First-principles data

Compound & Case & Theory & Remark & ⁶⁹Ga isotropic hyperfine coupling [MHz] & Ga-69 dipolar hyperfine constant A_dip (A∥ = A_iso + 2A_dip) [MHz] \\
\hline
Ga1 N1 & In–F complex (In_Ga–F_i), charge 0, spin 1/2, about C1 symmetry, nucleus: Ga with 4 N at 1.93 to 1.99 Å and 1 F at 2.01 Å, 1.99 Å from the atom with the most spin & r2SCAN on HSE06 geometries & this charge is never the stable one; the isotropic part lacks core polarization; in a test radical the isotropic part was over 25% off the all-electron value & -56.4 & -1.82 \\